[r²SCAN+rVV10] short-circuited RuAl(110)/Hf0.5Zr0.5O2(001)/RuAl(110) capacitor with a ferroelectric Pca2_1 film, 8 cation planes thick, ordered alloy, CsCl-type RuAl strained to fit the film, abrupt single-domain model, polarization counted from cubic fluorite, with 1/2 H added for each outermost cation at its top interface, polarized away from the top interface, at the interface that the polarization points away from (remark: not checked against measurements): distance along the interface normal from the film's last cations to the 1st electrode layer = 2.76 Å, first-layer buckling of the electrode = 0.37 Å, Q_Bader/A of the electrode's nearer half = 5.28 e/nm², average net charge on the film's outermost hydrogen atoms from Bader analysis = -0.42 e, average net charge on the film's outermost oxygen atoms from Bader analysis = -1.39 e, signed distance from the film's outermost cation plane to its outermost hydrogen atom (outward positive) = 1.79 Å
[r²SCAN+rVV10] Pt(111)/wz-Al0.67Sc0.33N(0001)/Pt(111) heterostructure under short-circuit conditions, 8 cation planes thick, ordered alloy with zigzag chains of the rarer cation, fcc Pt strained to fit the film, abrupt single-domain model, with Ta in place of the metal of the electrode's first plane at its top interface, polarized toward the top interface, at the interface that the polarization points toward (remark: not checked against measurements; an electrode reconstructed): distance along the interface normal from the film's last cations to the 1st electrode layer = 2.70 Å, first-layer buckling of the electrode = 0.27 Å, Q_Bader/A of the electrode's nearer half = -2.57 e/nm², average net charge on the film's outermost nitrogen atoms from Bader analysis = -2.23 e, signed distance from the film's outermost cation plane to its outermost nitrogen atom (outward positive) = -0.50 Å
[r²SCAN+rVV10] a shorted capacitor of polar (Pca21) Hf0.5Zr0.5O2 (001) between Ti-ended TiN(111) electrodes, 8 cation planes thick, ordered alloy, rock-salt TiN strained to fit the film, abrupt single-domain model, polarization counted from cubic fluorite, with 1/2 O removed and 1/2 N added for each outermost cation at its top interface, polarized away from the top interface, at the interface that the polarization points toward (remark: not checked against measurements; the film became distorted at an interface; the film reconstructed here): distance along the interface normal from the film's last cations to the 1st electrode layer = 2.63 Å, first-layer buckling of the electrode = 0.19 Å, Q_Bader/A of the electrode's nearer half = 5.86 e/nm², average net charge on the film's outermost oxygen atoms from Bader analysis = -1.41 e, signed distance from the film's outermost cation plane to its outermost oxygen atom (outward positive) = 1.54 Å
[r²SCAN+rVV10] a shorted capacitor of polar (Pca21) HfO2 (001) between Ti-ended TiC(111) electrodes, 8 cation planes thick, rock-salt TiC strained to fit the film, abrupt single-domain model, polarization counted from cubic fluorite, at the interface that the polarization points away from (remark: not checked against measurements; the film became distorted at an interface): distance along the interface normal from the film's last cations to the 1st electrode layer = 2.82 Å, first-layer buckling of the electrode = 0.15 Å, Q_Bader/A of the electrode's nearer half = 6.30 e/nm², average net charge on the film's outermost oxygen atoms from Bader analysis = -1.38 e, signed distance from the film's outermost cation plane to its outermost oxygen atom (outward positive) = 1.65 Å
[r²SCAN+rVV10] T-phase (P4mm) PbZr0.5Ti0.5O3 (001) layer between two grounded Cr (001) contacts, 17 cation planes thick, ending in (Zr,Ti)O2, ordered alloy, bcc Cr strained to fit the film, abrupt single-domain model, at the interface that the polarization points away from (remark: not checked against measurements): distance along the interface normal from the film's last cations to the 1st electrode layer = 2.23 Å, first-layer buckling of the electrode = 0.00 Å, Q_Bader/A of the electrode's nearer half = 3.52 e/nm², average net charge on the film's outermost oxygen atoms from Bader analysis = -1.26 e, signed distance from the film's outermost cation plane to its outermost oxygen atom (outward positive) = 0.35 Å
[r²SCAN+rVV10] HfO2(100) thin-film capacitor (tetragonal P42/nmc phase, Pt(110) electrodes, short-circuited), 8 cation planes thick, clamped to the polar phase's lattice, pseudocubic indices, fourfold axis in the plane along the polar phase's long axis, fcc Pt strained to fit the film, abrupt single-domain model, at the narrower of its two interfaces (remark: not checked against measurements; the electrode is strained by up to 6.2%; the film didn't stay uniform, so its phase and any polarization are only the starting ones; an electrode reconstructed; the film reconstructed here): distance along the interface normal from the film's last cations to the 1st electrode layer = 2.60 Å, first-layer buckling of the electrode = 0.84 Å, Q_Bader/A of the electrode's nearer half = -0.52 e/nm², average net charge on the film's outermost oxygen atoms from Bader analysis = -1.15 e, signed distance from the film's outermost cation plane to its outermost oxygen atom (outward positive) = 1.10 Å
[r²SCAN+rVV10] (111)-oriented polar orthorhombic HfO2 (space group Pca2_1) between short-circuited (0001)-oriented ruthenium electrodes, 6 cation planes thick, hcp Ru strained to fit the film, abrupt single-domain model, polarization counted from cubic fluorite, with 1/2 O removed for each outermost cation at its top interface, polarized away from the top interface, at the interface that the polarization points away from (remark: not checked against measurements): distance along the interface normal from the film's last cations to the 1st electrode layer = 2.58 Å, first-layer buckling of the electrode = 0.16 Å, Q_Bader/A of the electrode's nearer half = -2.39 e/nm², average net charge on the film's outermost oxygen atoms from Bader analysis = -1.26 e, signed distance from the film's outermost cation plane to its outermost oxygen atom (outward positive) = 0.53 Å